{"formula": "pristine β-Si₃N₄(0001)", "case": "band of the symmetric Si-N stretch of N bonded to Hf and two Si (mixed with the skeletal bend at Si bonded to Cl, Hf and three N; one mode per cell) at the reacting site after the step HfCl4 → HfCl3* + Cl*, 1.5 nm² supercell", "xc": "PBEsol", "remark": "such values missed their lab check in r2SCAN+rVV10; the product may have lower forms; less sure, as it couples to atoms that were held", "ν̃_harm [1/cm]": 797}
{"formula": "an O vacancy near the interface of amorphous SiO2 on amorphous InGaZnO4", "case": "0.3 Å into the amorphous SiO2 from interface 1, at a site bonded to 1 In + 1 Si + 1 Zn", "xc": "HSE06", "remark": "one site in one model; one charge is only metastable; a nearby site is lower; a lower state of another sort isn't counted; not converged with the cell's size; this method missed its lab check; includes rebonding", "vertical defect level above the valence band edge of amorphous InGaZnO₄, charge state +1 to +2 [eV]": 0.50, "energy gained by relaxing the defect in charge state +2 from the geometry of charge state +1 [eV]": 2.49, "total mass-weighted displacement, +2/+1 [amu^½ Å]": 8.6}
{"formula": "gas-phase reaction Ge(NMe2) → Ge + NMe2", "xc": "PBE0-D3(BJ)", "remark": "not checked against measurements", "bond dissociation enthalpy, ΔH_298 [kJ/mol]": 301.0, "reaction entropy at 298 K and 1 bar [J/(mol K)]": 131}
{"formula": "(111)-oriented bixbyite In₂O₃ with a clean surface", "case": "ligand transfer O* + SiF4 → O-SiF3* + F*, which hands F to a top In atom (originally bonded to 5 O), surface unit cell of 1.78 nm²", "xc": "r²SCAN+rVV10", "ZPE contribution to the adsorption energy of the unreacted adsorbed state [eV]": 0.03}
{"formula": "gas-phase reaction RuF6 + NH3 → RuF5(NH2) + HF", "xc": "transition-state theory on PBE0-D3(BJ)", "remark": "not checked against measurements; the functionals disagree widely; the reactants first form a complex; the barrier from the reactants' complex may be much higher", "log10(k′/s⁻¹), with k′ the pseudo-first-order rate constant at 100 Pa co-reactant and 200 °C": 5.8, "log10(k′/s⁻¹), with k′ the pseudo-first-order rate constant at 100 Pa co-reactant and 300 °C": 5.5, "log10(k′/s⁻¹), with k′ the pseudo-first-order rate constant at 100 Pa co-reactant and 400 °C": 5.3}
{"formula": "one Mg atom on a substrate-free 1H-MoTe₂ single layer with an isolated Te vacancy in the upper atomic plane of Te", "xc": "rev-vdW-DF2 on r²SCAN+rVV10 geometries", "remark": "the same calculation in r2SCAN+rVV10 missed its lab check", "adsorption energy at the most stable site, relative to the isolated atom (positive = bound) [eV]": 1.76, "energy at the top of the pass-through barrier, relative to the atom far from the sheet [eV]": 1.21, "lowest-energy-site energy with respect to an adatom on the pristine monolayer [eV]": -1.48, "energy relative to an adatom on the pristine sheet at the transition state for passing through [eV]": 1.49}
{"formula": "In-Ga-Zn oxide (amorphous, 5:1:3 metal atomic ratio)", "case": "O atom (bonded to 2 In and 2 Zn; 3.26 Å from the defect) at an O vacancy holding two H (charge 0; as two H on metals; the missing O was bonded to 2 In and 1 Zn; nearest metals In at 2.1 Å, In at 2.1 Å, Zn at 2.2 Å, In at 3.2 Å and Zn at 3.2 Å)", "xc": "r2SCAN", "remark": "not checked against measurements; a learned potential made the glass; with the core hole its sign may differ", "initial-state O 1s core-level shift (CLS) from the mean O binding energy in the defect-free film [eV]": -0.47, "initial-state O 1s core-level binding energy shift relative to the same atom in the defect-free structure [eV]": -0.06}
{"formula": "gaseous Mo(NMe2)⁺", "case": "quintet, cation of: (dimethylamido)molybdenum", "xc": "ωB97X-D3(BJ)", "Hirshfeld charge on Mo [e]": 0.77, "Hirshfeld charge on the NMe2 ligand [e]": 0.23, "Hirshfeld Nα − Nβ for the Mo atom": 4.12, "spin population (Hirshfeld) on N(CH3)2": -0.12}
{"formula": "F impurity replacing O at the 180° DW on (010) in the polar o-phase (Pca2_1) of HfO₂", "case": "reversal of the tetragonal pattern with no offset of the polar layers, giving a local Pbca motif, +1 charge state, defect at (0.25, 0.25, 0.25) referred to the nonpolar parent lattice, oxygen site with 4-fold coordination, wall coverage of one defect per 53 Å²", "xc": "r²SCAN+rVV10", "remark": "not checked against measurements; uncorrected for its images' field, which can attract the wall", "defect-to-DW binding energy (positive means attraction) [eV]": 0.000, "absolute domain-to-domain energy difference of the defect [eV]": 0.000}
{"formula": "splitting of PH(O)(OCH₂CH₃)-OCH₂CH₃ at its P-O bond by OH⁻ dissolved in water", "case": "with 3 extra explicit water molecules and 1 M etchant, via an associative route", "xc": "r²SCAN-D4/SMD//B3LYP-D4", "remark": "this method missed its lab check; the change with temperature is unreliable", "common logarithm of the transition-state theory (TST) rate per bond per second in 1 molar etchant at 80 °C": 1.7}
{"formula": "HfCp(NMe2)3 adsorbed on TiN(111), with a full layer of O in the places of the next N, and H on one O in three", "case": "coverage 0.62 per nm², reacted: HfC11H24N3 (with H from the surface, unbound)", "xc": "rev-vdW-DF2", "remark": "not checked against measurements; an idealized termination; other products may be lower", "ΔE_ads, reactive, from the gas phase (exothermic < 0) [eV]": -1.61}
{"formula": "m-hafnium oxide", "case": "C_{O}–Vac_{O} pair, most stable configuration on the diffusion path", "xc": "r2SCAN", "remark": "not checked against measurements", "lowest principal value of the force dipole tensor at defect charge q = 0 (positive when it dilates the crystal) [eV]": 3.3, "median of the three elastic dipole tensor eigenvalues for the defect with charge 0 (positive when the crystal tends to expand) [eV]": 5.1, "P1 in the 0 charge state (elastic dipole principal values ordered P1 ≥ P2 ≥ P3, positive for dilatation of the crystal) [eV]": 8.8}